Computed values

ordered InSe0.5S0.5 (Cm, No. 8) by LDA (remark: doubtful: it includes the strain energy of another functional's geometry) -> ΔEf -0.6 eV atom⁻¹
Tl3NbSe4 (I-43m) by r2SCAN-L -> mean atomic volume 32 Å³ per atom
ilmenite-type ZnSiO3 by HSE (remark: without LO-TO splitting) -> top zone-centre optical mode 803 cm^-1
Ag2Al (Cm, No. 8) by GGA-PBEsol -> mean atomic volume 16 Å³ per atom
V3Cr (P4/mmm, No. 123) by LDA -> calculated band-gap energy 0.0 eV
BaPdSiGe2 (I4mm, No. 107), under biaxial strain of +3% in the (100) plane by MACE-MPA-0 (machine-learned potential) -> energy relative to the unstrained structure 13.14 meV per atom, average in-plane stress (σxx + σyy)/2 (tensile > 0) 3.065 GPa
CaBiS2Cl (C2/m, No. 12) by r²SCAN -> ΔEf -1.5 eV atom⁻¹
SeO2 (P42/mbc), +0.75% shear strain between [110] and [001] by LDA -> calculated band-gap energy 3.4 eV
InBNP (R3m) by mBJ -> hole eff. mass (directional harmonic avg.) 0.366 m_0
Ba3Sr3As2PBr3 (Cm, No. 8) by PBEsol+D3(BJ) -> ΔEf -1.9 eV atom⁻¹
InFeBr6 (P-1, No. 2) by r2SCAN+rVV10 -> calculated band-gap energy 0.9 eV
Zn3Mg2STe4 (R3m) by r2SCANh -> mean atomic volume 28 Å³ per atom
ordered Pt5Sn0.5Ge0.5 (P-1, No. 2) by GGA-PBEsol (remark: without LO-TO splitting) -> top zone-centre optical mode 195 cm^-1
Ga2CS (I-42d, No. 122) by r²SCAN -> mean atomic volume 16 Å³ per atom
Ta3Pt (Pm-3n) by HSE -> incompressibility 244 GPa
In2SeBrCl3 (Fmm2, No. 42) by HSE -> highest Gamma-point phonon wavenumber of the calculated cell 253.9 cm^-1, ΔH_mix relative to In2SeCl4 (I4/mmm) and In2SeBr4 (I4/mmm) 1.837 meV per atom